SrPd2Ga (10-10) surface (space group P63/mmc), 11.3-Å-thick slab by DFT-r2SCAN -> density of states within about 0.2 eV of the Fermi level 0.524 states/eV per atom
HfPdAgAl (110) surface (space group F-43m), 13.6-Å-thick slab by rev-vdW-DF2 -> density of states within about 0.2 eV of the Fermi level 0.588 states/eV per atom